Computed values

1. low-density amorphous InGaZnO4 (5.53 g/cm³), Ga atom (bonded to 5 O at 1.89 to 2.14 Å), quenched structure 3, no defects: LAK on r2SCAN geometries (remark: such values missed their lab check; a learned potential made the glass) C_Q(⁷¹Ga) 11.7 MHz